Within HSE, Ge_Ga with added H near the a-Al$_{2}$O$_{3}$/a-InGa$_{3}$Zn$_{2}$O$_{8}$ interface (2.1 Å into the amorphous InGa3Zn2O8 from interface 1) (remark: one site in one model; includes a wider rearrangement of the stack; not checked against measurements) is found to have a binding energy versus interstitial H 5.5 Å into amorphous InGa$_{3}$Zn$_{2}$O$_{8}$, positive if bound, p-type limit with E$_{F}$ at the a-InGa$_{3}$Zn$_{2}$O$_{8}$ VBM of -0.18 eV, a binding energy (positive if bound) relative to interstitial H 5.5 Å into the amorphous InGa$_{3}$Zn$_{2}$O$_{8}$, Fermi level at mid-gap of amorphous InGa$_{3}$Zn$_{2}$O$_{8}$ of -0.18 eV and a H dissociation energy to interstitial H 5.5 Å into a-InGa$_{3}$Zn$_{2}$O$_{8}$, E$_{F}$ at the CBM of a-InGa$_{3}$Zn$_{2}$O$_{8}$ of -0.18 eV.